The (110) surface of YPtGa4 (space group Cmcm) (8.1 Å film) was studied in GAM (remark: doubtful: it includes the strain energy of another functional's geometry), where its specific surface energy equals 1.1 J/m^2.
A (110) slab of AgZr2Sc2 (space group I4/mmm) (t_film = 4.5 Å) was studied in HSE (remark: doubtful: it includes the strain energy of another functional's geometry), where its specific surface energy equals 1.2 J/m^2.
A (101) slab of PdSr2 (space group I4/mcm) (t_film = 12.7 Å) was studied in r²SCAN, where its specific surface energy equals 0.5 J/m^2.
Within BEEF-vdW, a (101) slab of In2AuNi2 (space group P4/mbm) (t_film = 12.0 Å) (remark: doubtful: it includes the strain energy of another functional's geometry) is found to have a specific surface energy of 1.1 J/m^2.
Within HSE, a (11-20) slab of GaAu (space group P63/mmc) (t_film = 7.7 Å) (remark: doubtful: it includes the strain energy of another functional's geometry) is found to have a specific surface energy of 0.8 J/m^2.
Within GGA-PBEsol, the (11-20) surface of Sr2Zn2GeSn (space group P-6m2) (6.7 Å film) is found to have a specific surface energy of 1.0 J/m^2.
The (100) surface of Sr2CdSb2 (space group Cmc21) (9.5 Å film) was studied in r²SCAN+SOC (remark: doubtful: it includes the strain energy of another functional's geometry), where its specific surface energy equals 0.8 J/m^2.
A (110) slab of Zn5AgSc4 (space group P4/mmm) (t_film = 9.3 Å) was studied in r²SCAN+SOC (remark: doubtful: it includes the strain energy of another functional's geometry), where its specific surface energy equals 1.3 J/m^2.